First-principles data

vdW-DF2 gives Au2AgPd3In2 (C222, #21) a volume of 19.8 A^3/atom. rVV10 predicts that Ga3Al3TeSe2S3 (P31m) (-1% biaxial strain in the (0001) plane) has a volume of 24.7 A^3/atom. G0W0+BSE predicts that ferroelectric lithium niobate (uniaxial strain ε = +2.4% along [0001]) has an E_b^exc of the direct-exciton ground state of 0.729 eV, a lowest optically allowed excitonic transition energy of 5.098 eV and a n(589 nm) with excitonic effects of 2.272. Measurements on unstrained LiNbO3 (trigonal, R3c) find a refractive index of 2.286 (at 633 nm). DFT-r2SCAN predicts that Ga2NAs (P3m1, #156) (ε_biax = -1% in the (0001) plane) has a unit-cell edge length a of 3.548 Å, a lattice parameter c of 6.029 Å, a calculated density of 5.769 g/cm³, a mean distance to the closest neighbouring atom of 2.085 Å, a minimum first-shell distance around As of 2.326 Å and a longest As–X distance (X = first-shell neighbor) of 2.452 Å. DFT-PBEsol gives KRbNa2S2 (P4mm, #99) a calculated E_g (direct) of 2.441 eV. PET-OMat-S (machine-learned potential) predicts that BaAgIBr2 (C2/m, #12) has a volume of 38.0 A^3/atom. PET-OMAD-S (machine-learned potential) gives Au2Al (P21/m, #11) a ΔE_f of -0.34 eV/atom. In experiments on Au2Al (γ), the formation enthalpy is -104.7 kJ/mol, or -0.3617 eV/atom. DFT (LDA) gives K2Te (Fm-3m) (+4.5% uniaxial strain along [001], other dimensions held) a calculated VBM–CBM gap of 2.03 eV. r2SCAN+SOC gives Cd3HgSTe3 (P3m1, #156) a volume of 32.6 A^3/atom. revM06 predicts that In2S2Se (Immm, #71) (constrained to the Sc2S2Se lattice) has a calculated E_g (direct) of 3.292 eV. DFT-r2SCAN predicts that RbSnP (R3m, #160) (constrained to the KSnP lattice) has a mean distance to the closest neighbouring atom of 2.837 Å and an average of the 3 shortest interatomic distances from the Rb site of 3.271 Å. DFT-PBEsol gives Lu2NiZn (Amm2, #38) a S-wave velocity of the polycrystalline material of 1.512 km/s and an elastic Debye temperature θ_D of 189.1 K. DFT-PBEsol predicts that Pb3ZnS4 (P4/mmm, #123) has a softest optical mode frequency at q = 0 (negative if unstable) of -147.5 cm^-1. OFR2 gives ZnNiP (P4/nmm, #129) a density of electronic states g(E) within roughly 0.2 eV on either side of the Fermi level of 0.413 states/eV per atom. DFT-r2SCAN gives ordered AlP0.8As0.2 (I-4m2, #119) (uniaxial strain ∥ [100]: -3.6%, transverse dimensions constant) a mean distance to the closest neighbouring atom of 2.345 Å, a minimum first-shell distance around As of 2.395 Å and a longest As–X distance (X = first-shell neighbor) of 2.412 Å. rVV10 gives ZrTaSi2Te2 (Imma, #74) a density of electronic states g(E) within roughly 0.4 eV on either side of the Fermi level of 0.338 states/eV per atom, a G_H of 34.34 GPa, a VRH-averaged elastic modulus E of 85.33 GPa, a highest zone-center phonon frequency of the computed cell of 364.8 cm^-1, a ΔH_mix relative to TaSiTe (P4/nmm) and ZrSiTe (P4/nmm) of 4.043 meV per atom and a Hill-averaged Poisson ratio of 0.242.